Within rev-vdW-DF2, the band of the torsion of OH bonded to Si (mixed with the rock of CH3 bonded to C; the higher in wavenumber of 2 such; one mode per cell) at the reacting site after the step O-H* + SiMe3(NEt2) → O-SiMe2(NEt2)* + CH4 on α-cristobalite SiO2(101) slab bearing 4.9 single silanols (≡Si-OH) per square nanometer of surface (1.6 nm² per periodic cell) (remark: not checked against measurements; the product may have lower forms) is found to have an infrared intensity (per cell, field normal to the surface) of 14 km/mol.